gas-phase reaction AuCl(PEt3) → AuCl + PEt3 / PBE0-D3(BJ) / Au-P distance to the leaving ligand in the reactant: 2.227 Å / total Wiberg-Mayer bond order to the leaving ligand: 0.64 / relaxed force constant of the bond that breaks: 234 N/m / Bader charge on the leaving ligand in the reactant: 0.50 e / electronic dissociation energy to unrelaxed fragments: 326 kJ/mol
the gas-phase reaction AuMe(PEt3) → AuMe + PEt3 / PBE0-D3(BJ) / Au-P distance to the leaving ligand in the reactant: 2.291 Å / total Wiberg-Mayer bond order to the leaving ligand: 0.49 / relaxed force constant of the bond that breaks: 174 N/m / Bader charge on the leaving ligand in the reactant: 0.36 e / electronic dissociation energy to unrelaxed fragments: 218 kJ/mol